DFT results

- Cl at the Σ13 (431)[-111] symmetric tilt grain boundary in fcc Cu, 1.02 solute atoms per nm²: DFT (PBEsol) (remark: the same calculation in r2SCAN missed its lab check) energy change on moving the solute from its most stable bulk Cu site to the most stable segregation site (negative if bound) -1.12 eV